First-principles data

r²SCAN run on Ba2CaSeO6(110) slab (Fm-3m, No. 225) finished: surface energy γ = 1.20 J/m²
r2SCAN+rVV10 run on GeS2(10-10) slab (P3221, No. 154) (remark: may be polar) finished: surface energy γ = 0.40 J/m²
r2SCAN+rVV10, without spin-orbit coupling, averaged at 300 K, over all directions run on Sr2Ni2ScO4Cl2F (Cmcm, No. 63) finished: direction-averaged hole mass = 2.80 mₑ
r2SCAN+rVV10 run on CaMgMo6S8 (P-1), neutral S vacancy finished: total magnetic moment change ΔM upon vacancy formation = 0.00 Bohr magnetons
GGA-PBEsol run on Ni6CuZnN2 (Pm-3m, No. 221) finished: cell volume per atom = 10.1 Å³/atom
r²SCAN run on YAu3 (Cmcm), (001) surface finished: surface energy γ = 1.11 J/m²
r²SCAN run on ScZr3C2 (P2/m) finished: shear modulus μ = 72 GPa, Young's modulus of elasticity = 180 GPa
GW (G₀W₀@r2SCAN) run on SmTiO2N (Pc, No. 7) (remark: 4f levels left out) finished: computed energy gap = 3.18 eV